At the r²SCANh level, hafnium tin sulfide (HfSn₁₅S₃₂) (R-3m) shows a calculated SOC-corrected band gap of 1.99 eV, a density of 4.39 g cm⁻³ and an energy relative to competing phases of 15 meV per atom. At the r²SCAN level, Hg₁₆Cd₁₆O₃₁Te (Cm) shows a calculated SOC-corrected band gap of 0.71 eV. According to r²SCANh, Sc₁₈Mo₂TeO₃₆ (P-3) has a calculated SOC-corrected band gap of 3.68 eV, a density of 4.41 g cm⁻³ and an energy relative to competing phases of 8 meV per atom. According to HSE06+D3, Ga₃₅BSe₃₆ (P3m1) has a calculated SOC-corrected band gap of 1.71 eV, a density of 5.22 g cm⁻³ and an energy relative to competing phases of 15 meV per atom. According to HSE06, zinc tin oxide (Zn₂₆SnO₂₇) (F-43m) has a calculated SOC-corrected band gap of 1.11 eV, a density of 5.70 g cm⁻³ and an energy relative to competing phases of 41 meV per atom. At the HSE06 level, strontium hafnium tin oxide (Sr₂₄Hf₅SnO₃₆) (P-3) shows a calculated SOC-corrected band gap of 5.19 eV. According to HSE06, Ba₂₄Te₁₅SO₇₂ (P3m1) has a calculated SOC-corrected band gap of 3.91 eV. According to r²SCANh, SrMg8Cd7O16 (P-1) has a calculated SOC-corrected band gap of 3.02 eV, a density of 6.08 g cm⁻³ and an energy relative to competing phases of 81 meV per atom.